Simulation summary

Within r2SCAN-D4//PBE0-D3(BJ), the gas-phase reaction Ga(SMe)3 → Ga(SMe)2 + SMe (remark: not checked against measurements) is found to have a bond dissociation enthalpy (BDE) at 298 K of 313.0 kJ mol⁻¹.